Simulation summary

Calculations on the gas-phase dissociative ionization e⁻ + SnEt2Cl → SnEt2 + Cl⁺ + 2 e⁻ with ωB97M-V//ωB97X-D3(BJ) (remark: not checked against measurements) yield a 0 K thermochemical limit for the reaction of 16.08 eV.

With PBE0-D3(BJ)//ωB97X-D3(BJ), we obtain for the gas-phase dissociative electron attachment e⁻ + TaCl4I → TaCl4 + I⁻ (remark: not checked against measurements) a 0 K thermochemical limit for the reaction of -0.75 eV.

Calculations on dissociative electron capture by gaseous TiH3Cl to give TiH2Cl⁻ and atomic hydrogen with ωB97M-V//ωB97X-D3(BJ) (remark: not checked against measurements) yield a 0 K thermochemical limit for the reaction of 0.60 eV.

Calculations on the gas-phase dissociative ionization e⁻ + MoCl4(OtBu) → MoCl4 + OtBu⁺ (rearranged) + 2 e⁻ with B2GP-PLYP-D3(BJ)//ωB97X-D3(BJ) (remark: not checked against measurements) yield a 0 K thermochemical limit for the reaction of 8.64 eV.